Computed values

compound & case & theory & remark & E$_{CBM}$(PtS$_2$) − E$_{CBM}$(polar layer) [eV] & conduction band minimum of PtS$_2$ relative to the vacuum level below the polar layer [eV] \\
\hline
PtS$_2$(1L)/Ga$_2$Te$_3$(1L) stack (polar Ga$_2$Te$_3$, α-In$_2$Se$_3$ prototype) & PtS$_2$ (2×2) rotated 30° on the six-coordinate face of the polar monolayer (√3×√3), the latter strained to match and polarized away from the interface & HSE06 on r2SCAN+rVV10 geometries & not checked against measurements & 0.582 & -3.345 \\